At the r2SCAN+rVV10 level, a shorted capacitor of wurtzite Al0.75Sc0.25N (0001) between C-ended TaC(111) electrodes (8 cation planes thick, ordered alloy with zigzag chains of the rarer cation, rock-salt TaC strained to fit the film, abrupt single-domain model, at the interface that the polarization points away from) (remark: not checked against measurements) shows an areal density of contacts from the film's N to the electrode's C of 11.1 per nm², a shortest length of contacts from the film's N to the electrode's C of 1.43 Å, a mean length of contacts from the film's N to the electrode's C of 1.46 Å, an areal density of contacts from the film's Sc to the electrode's C of 8.4 per nm², a shortest length of contacts from the film's Sc to the electrode's C of 2.31 Å and a mean length of contacts from the film's Sc to the electrode's C of 2.31 Å.

At the ωB97M-V//ωB97X-D3(BJ) level, gaseous Zr(SH)⁻ (rearranged, anion of: (sulfanyl)zirconium) (remark: spin-contaminated) shows a ground-state spin multiplicity of 1.